compound, system, theory, remark, result
α-cristobalite SiO2(101) at a single-silanol coverage of 4.9 groups/nm², "etch step (*O)SiF2(CH3) + H2O(g) → *OH + SiF2(CH3)(OH)(g) (H2O breaking the last Si-O back bond), 1.63 nm² cell", r²SCAN+rVV10, -, "computed gap of the thin slab with its surface states (before the step) 6.71 eV; computed gap of the thin slab with its surface states (at the transition state) 6.24 eV; computed gap of the thin slab with its surface states (after the step, with any gaseous product gone) 6.72 eV"
"Ge(111), with one H on each top Ge atom", "etch step (*Ge)3GeH + I(g) → (*Ge)3Ge• + HI(g) (I• taking H), 1.25 nm² cell", r²SCAN+rVV10, "its k-points omit Γ, so the gap may be too wide", "computed gap of the thin slab with its surface states (before the step) 1.49 eV; computed gap of the thin slab with its surface states (after the step, with any gaseous product gone) 0.55 eV"
clean monoclinic ZrO2(-111), "reaction Zr(NMe2)4 → Zr(NMe2)3* + NMe2* (dissociative adsorption), 1.33 nm² cell", HSE06-D3(BJ)//r²SCAN+rVV10, other bonds change too; the saddle covers only a later part of the step, computed gap of the thin slab with its surface states (at the transition state) 3.46 eV
β-Si3N4(0001) functionalized with 6.0 NH2 and 6.0 NH per square nanometer, "reaction N-H* + N-Sn(NMe2)3* → (N)2Sn(NMe2)2* + HNMe2 (later ligand exchange; following N-H* + Sn(NMe2)4 → N-Sn(NMe2)3* + HNMe2; the grafted Sn is bonded to one NH of the surface), 1.50 nm² cell", HSE06-D3(BJ)//r²SCAN+rVV10, -, "computed gap of the thin slab with its surface states (before the step) 4.04 eV; highest occupied level of the slab (before the step, relative to vacuum) -4.88 eV; lowest unoccupied level of the slab (before the step, relative to vacuum) -0.84 eV; computed gap of the thin slab with its surface states (at the transition state) 3.95 eV"
bare Si(100)-p(2×2) with buckled dimers, "reaction SiH2Cl2 → SiH2Cl* + Cl* (dissociative adsorption), 1.18 nm² cell", HSE06-D3(BJ)//r²SCAN+rVV10, "its k-points omit Γ, so the gap may be too wide", "computed gap of the thin slab with its surface states (before the step) 0.80 eV; highest occupied level of the slab (before the step, relative to vacuum) -5.50 eV; lowest unoccupied level of the slab (before the step, relative to vacuum) -4.70 eV; computed gap of the thin slab with its surface states (at the transition state) 0.96 eV; computed gap of the thin slab with its surface states (with the products adsorbed) 0.99 eV"
"amorphous Si2N2O surface with 1.7 NH2/nm², 3.4 OH/nm² and 3.4 NH/nm²", "etch step (*N)(*O)2SiF + HF(g) + NH3(g) → (*N)(*O)SiF2 + *OH + NH3(g) (HF breaking the Si-O back bond, with NH3 as the proton's relay), at the Si that starts bonded to F at 1.59, O at 1.62, O at 1.62 and N at 1.70 Å, whose 1.62 Å bond breaks, 1.18 nm² cell", HSE06-D3(BJ)//r²SCAN+rVV10, "one patch of a glass that a learned potential made; one site of one small amorphous model; the surface is metastable, as it has a lower form", "computed gap of the thin slab with its surface states (before the step) 5.28 eV; highest occupied level of the slab (before the step, relative to vacuum) -6.67 eV; lowest unoccupied level of the slab (before the step, relative to vacuum) -1.39 eV"
bare a-Al2O3, "etch step NF3(g) → 2 F (each on 1 Al) + NF (on 2 Al and 2 O), with the surface's Al-O formed, and Al-O parted (NF3 breaking its N-F bond), 1.11 nm² cell", HSE06-D3(BJ)//r²SCAN+rVV10, one patch of a glass that a learned potential made, "computed gap of the thin slab with its surface states (before the step) 5.36 eV; highest occupied level of the slab (before the step, relative to vacuum) -8.05 eV; lowest unoccupied level of the slab (before the step, relative to vacuum) -2.69 eV; computed gap of the thin slab with its surface states (at the transition state) 2.78 eV; computed gap of the thin slab with its surface states (with the products adsorbed) 5.57 eV"
"NH2/H-terminated AlN(10-10) (one NH2 per surface Al, one H per surface N)", "reaction N-H* + N-Al(NH2)2* → (N)2Al(NH2)* + NH3 (condensation; following N-H* + AlMe3 → N-AlMe2* + CH4 and then N-AlMe2* + NH3 → N-AlMe(NH2)* + CH4 and then N-AlMe(NH2)* + NH3 → N-Al(NH2)2* + CH4; the grafted Al is bonded to one N and one NH2 of the surface), 0.93 nm² cell", HSE06-D3(BJ)//r²SCAN+rVV10, may be largely strain, "computed gap of the thin slab with its surface states (after the step, with any gaseous product gone) 4.22 eV; highest occupied level of the slab (after the step, with any gaseous product gone, relative to vacuum) -5.66 eV; lowest unoccupied level of the slab (after the step, with any gaseous product gone, relative to vacuum) -1.44 eV"
"Si0.5Ge0.5(100)-(2×1), with one F on each dimer atom", "etch step (*Ge)(*Si)(*SiF)GeF + H(g) → (*Si)(*SiF)GeHF + *Ge• (H• breaking the Ge-Ge back bond), at a site with one Ge that starts bonded to F at 1.75, Si at 2.40, Si at 2.47 and Ge at 2.43 Å, whose 2.43 Å bond breaks, 1.22 nm² cell", HSE06-D3(BJ)//r²SCAN+rVV10, "its k-points omit Γ, so the gap may be too wide; one random arrangement of the alloy", "computed gap of the thin slab with its surface states (before the step) 1.83 eV; highest occupied level of the slab (before the step, relative to vacuum) -7.37 eV; lowest unoccupied level of the slab (before the step, relative to vacuum) -5.54 eV; computed gap of the thin slab with its surface states (with the products adsorbed) 0.91 eV"